Computed values

r²SCAN+rVV10 run on RuI3 (P63/mcm), neutral O interstitial, 24-atom cell, I-rich (remark: doubtful: the cells may differ in a second way, such as a distortion that only some of them made, so their differences needn't come from the stated change) finished: defect formation energy = -0.6 eV
r2SCAN run on monoclinic Sr2CuAsO (P21/m) finished: volume per atom = 21 Å³/atom
PBEsol run on monoclinic Zr3Ti3NbN7 (Cm), H incorporated on the N sublattice (site 1 of 7), 1 in every 21 substituted finished: density of electronic states g(E) within roughly 0.4 eV on either side of the Fermi level = 0.389 states/eV per atom
LDA run on monoclinic Ca5In2 (C2/c), Zn incorporated on the In sublattice, 1 in every 8 substituted finished: density of electronic states g(E) within roughly 0.4 eV on either side of the Fermi level = 0.729 states/eV per atom
PBEsol run on trigonal Zr6SiSb2 (P31m), neutral Sb antisite on the Zr site (11-fold site), 27-site supercell (remark: doubtful: the average over energy may be far from the value at the Fermi level itself, and can even change the other way) finished: density of electronic states g(E) within roughly 0.4 eV on either side of the Fermi level = 0.598 states/eV per atom
PBEsol run on HfPtSe2Te2, 2D sheet (remark: doubtful) finished: ionization potential = 4.8 eV
PBEsol run on PbSiC2 (Amm2) finished: volume per atom = 15 Å³/atom
r2SCAN run on monoclinic ordered Hg0.75Zn0.25Te (Pc) finished: volume per atom = 34 Å³/atom
r2SCAN run on trigonal Y3SeS2 (P-3m1), neutral Y vacancy (next to 3 S and 3 Se), 24 atoms per supercell, pure elements as reference (remark: doubtful) finished: defect formation energy = 0.7 eV
PBEsol run on tetragonal Fe3CoPtNi (P4mm) finished: heat of formation = 0.0 eV per atom
MACE-MPA-0 (machine-learned potential) run on tetragonal Hf5Pd3 (P4/mmm) finished: heat of formation = -0.6 eV per atom
MACE-MPA-0 (machine-learned potential) run on TiWMo2Co12 (P-6m2), Re substituting for Mo, 1 in 6 finished: ΔE_sub = 0.1 eV
PBEsol run on orthorhombic BaCaMnTe3 (Cmcm) (remark: not the ground state) finished: largest local magnetic moment (spin contribution) = 4.199 Bohr magnetons
LDA run on ZrRuAl (P31m) finished: density of electronic states g(E) within roughly 0.4 eV on either side of the Fermi level = 0.695 states/eV per atom
r2SCAN run on orthorhombic CsH2I (Pmmn), Te incorporated on the I sublattice, 1 in every 8 substituted finished: ΔE_sub = 2.5 eV
MACE-MPA-0 (machine-learned potential) run on ordered SnS0.25Se1.75, Cl incorporated on the Se sublattice (site 7 of 7) in a sheet, 1 in every 21 substituted finished: ΔE_sub = -0.9 eV
PBEsol run on NiAs-type TiS, In incorporated on the Ti sublattice, 1 in every 18 substituted finished: ΔE_sub = 4.5 eV
rMS-RPBEl run on Zr3Al2 (P42/mnm), Ti substituting for Zr (site 2 of 3), 1 in 24 finished: density of electronic states g(E) within roughly 0.4 eV on either side of the Fermi level = 0.992 states/eV per atom
AM05 run on monoclinic AlInGaTe3 (C2/m) (remark: doubtful: it includes the strain energy of another functional's geometry) finished: mixing enthalpy with respect to C2/m In2GaTe3 and C2/m Al2GaTe3 = 4.635 meV/atom
SevenNet-l3i5 (machine-learned potential) run on triclinic Ag3Au2In (P1) finished: G_VRH = 12.26 GPa, Young's modulus (Voigt–Reuss–Hill average) = 35.27 GPa, largest normal-mode wavenumber at the simulation cell's Brillouin-zone center = 135.1 cm-1, mixing enthalpy with respect to R32 Ag5In and R32 Au5In = -39.83 meV/atom, Voigt-Reuss-Hill Poisson ratio ν_VRH = 0.438, longitudinal wave speed c_L in a polycrystal = 3.009 km s⁻¹
HSE03 run on B2 ScCo (110) surface, thickness t = 13.0 Å finished: computed E_g = 0.0 eV [measured: bulk ScCo (CsCl type, Pm-3m): band gap = 0 eV (a metal, no gap)]
r2SCAN run on monoclinic CaAg2Zn9 (C2/m) finished: density of electronic states g(E) within roughly 0.4 eV on either side of the Fermi level = 0.210 states/eV per atom
PBEsol run on MgHg2Te3 (Cmc21), (100) surface, 13.7 Å film finished: E_vac − E_CBM = 4.2 eV
r2SCAN run on TaCrAlC, (10-10)-oriented slab, roughly 8 angstroms thick, using the ordered phase's crystallographic axes, outermost aluminum atoms replaced by zirconium finished: magnetic moment per atom = 0.3 μ_B/atom